{"formula": "GaAlAs2 (space group P-4m2) with 6.25% of the As atoms replaced by S (1.4×10²¹ cm⁻³)", "case": "ordered-alloy model without spin-orbit coupling, periodic arrangement of neutral dopant atoms, undoped bulk r2SCAN cell dimensions", "xc": "HSE06 on r2SCAN geometries", "remark": "not checked against measurements", "zone-folding-corrected Fermi velocity ratio vF(doped)/vF(undoped band)": 0.95, "fraction of spectral weight remaining in the unfolded band at the Fermi surface (FS) [%]": 90, "proportion of the band's wavefunction weight on S sites at E = EF [%]": 5.2, "wavefunction weight of the undoped band on the replaced atom at kF [%]": 2.5}
{"formula": "a single Ir adatom on Mg(0001)", "xc": "r2SCAN+rVV10", "remark": "the adatom is metastable, as it's lower once it enters or rearranges the surface", "energy change on exchange with a top-layer atom [eV]": -2.605}
{"formula": "monoclinic hafnium dioxide", "case": "defect pair of a N substitutional on O and a N substitutional on O (NO–NO), first O site 3-coordinate by Hf, mean 2.08 Å, second O site 3-coordinate by Hf, mean 2.08 Å, spin-only moments 1 μB (charge +3) and 2 μB (charge +2), charge +2 in a higher-lying local minimum", "xc": "HSE06", "remark": "it has rearranged away from the named sites; the host also self-traps holes; such barriers missed their lab check, and real ones can be far lower", "Eb,p (classical, CC diagram, q = +2 before capture) [eV]": 0.14, "Marcus barrier for valence-band hole capture by the +2 charge state [eV]": 0.13}
{"formula": "zinc-blende InP", "sg": "F-43m", "case": "P on In's site next to Sn on In's site, in its lowest form at each charge", "xc": "r2SCAN", "remark": "the pair may not be bound", "V_rel (q = +2, EF = VBM) [Å3]": -6.6, "relaxation volume ΔV_rel of the +2 charge state, Fermi energy at the conduction band edge [Å3]": 20.8, "biaxial strain coefficient of the defect formation energy ((001) plane, tensile positive), lowest value over all orientations, charge state +2, Fermi energy at the valence-band edge [meV/%]": 10, "largest (most positive) strain derivative of the formation energy among defect orientations, (001) biaxial tension, charge state +2, Fermi level at the valence band maximum [meV/%]": 33, "minimum ∂E_form/∂ε over orientations, uniaxial tension along [110] with lateral relaxation, charge state +2, Fermi level at Ev [meV/%]": -32, "upper limit over orientations of the formation energy vs. tensile strain slope, uniaxial stress along [110], charge +2, Fermi energy at the valence band edge [meV/%]": 44}